Crystal	Space group	Method	Result
Li2Cu3Ni3	Fmmm	DFT-r2SCAN	mean distance from Ni to its 12 nearest neighbours 2.492 Å
Co2Ni4Pt3	C2/m	DFT-r2SCAN	mean distance from Ni to its 12 nearest neighbours 2.592 Å; mean distance from Co to its 12 nearest neighbours 2.588 Å
Mg3Pt6Co2Ni	C2/m	DFT-r2SCAN	mean distance from Ni to its 12 nearest neighbours 2.733 Å; mean distance from Co to its 12 nearest neighbours 2.728 Å
AgNiPt$_8$	#10	DFT-PBEsol	mean distance from Ni to its 12 nearest neighbours 2.717 Å; mean distance from Ag to its 12 nearest neighbours 2.736 Å
FeNiPd7	Fmm2	DFT-r2SCAN	mean distance from Ni to its 12 nearest neighbours 2.685 Å
Nb6Pt3Cu2Ni	C2/m	DFT-r2SCAN	mean distance from Ni to its 12 nearest neighbours 2.787 Å; mean distance from Cu to its 12 nearest neighbours 2.797 Å